DFT results

| Formula | Symmetry | System | Method | Result |
|---|---|---|---|---|
| elemental silicon-I | - | Ge_Si–Coᵢ pair, charge +1, spin 1, about C2v symmetry | HSE06 | net spin on all the Co atoms 1.81 electrons; net spin on all the Ge atoms -0.01 electrons; net spin on all the Si atoms 0.20 electrons |
| monoclinic hafnium dioxide | P2₁/c | Coᵢ, +3 charge state, spin-1, near-C_i geometry | HSE06 | net spin on all the Co atoms 1.89 electrons; net spin on all the Hf atoms 0.00 electrons; net spin on all the O atoms 0.10 electrons |
| wurtzite GaN | P63mc | interstitial Co, charge +1, spin 1, about C3v symmetry | r2SCAN on HSE06 geometries | net spin on all the Co atoms 1.77 electrons; net spin on all the Ga atoms 0.03 electrons; net spin on all the N atoms 0.20 electrons |